Simulation summary

HfNb₂N₃ (P2/m, No. 10) by r²SCAN => mean atomic volume 11.0 Å³ per atom
Nb₃WS₄Se₄, two-dimensional crystal, +3% in-plane uniaxial strain perpendicular to the shortest lattice vector by GGA-PBE (remark: doubtful) => E_vac − EF 5.51 eV
In5P2As3 (Imm2) by LDA (remark: doubtful: it includes the strain energy of another functional's geometry) => heat of formation -0.20 eV atom⁻¹
FeTaO₄ (P2₁/c, No. 14) by LDA (remark: not the ground state) => magnetization M 0.77 Bohr magnetons per atom
CuCaAlAs2 (Pmmm) by PET-OMat-S (machine-learned potential) => mean atomic volume 26.1 Å³ per atom
HfTi₃V₂N₆ (Pmm2, No. 25) by MACE-MPA-0 (machine-learned potential) (remark: without LO-TO splitting) => top zone-centre optical mode 605 1/cm
2H-WTe₂ (P6₃/mmc, No. 194) by GW (G₀W₀@PBEsol) => theoretical smallest direct gap 1.306 eV
Mn3NiN (P4/mmm), -1% uniaxial strain along [110] by GGA-PBE => theoretical energy gap 0.00 eV
NiCu₃ (I4/mmm, No. 139) by GGA-PBE => density of states within about 0.2 eV of the Fermi energy 0.463 states/eV per atom, average Fermi velocity 5.563 10⁵ m/s, Drude ħω_p (rms average over x, y and z) 5.942 eV, in-plane Drude plasma frequency 5.790 eV, ħω_p,c 6.236 eV, ρ0λ averaged over transport directions 8.546 10⁻¹⁶ Ω m²
HfCuAl (F-43m) by HSE06 => theoretical energy gap 0.00 eV
LuScIn₂N₄ (Cm, No. 8) by GGA-PBE => electron effective mass m* 0.14 m0
MgHfP₂ (R3̄m, No. 166) by LDA => heat of formation -0.95 eV atom⁻¹